Task: estimate the r2SCAN+rVV10 result for Zn_3 on bare Si(100)-p(2×2) with tilted (buckled) dimers (most stable isomer lying flat on the surface) (remark: may include a change of the surface itself).
Answer: minimum Zn-Zn interatomic distance in the cluster 2.47 angstrom, shortest distance to a surface Si atom 2.35 angstrom, net Bader charge of the cluster 0.49 e, cluster-projected net spin moment, Hirshfeld scheme 0.0 μB and adhesion energy relative to the free cluster frozen in its supported geometry (positive = bound) 4.51 eV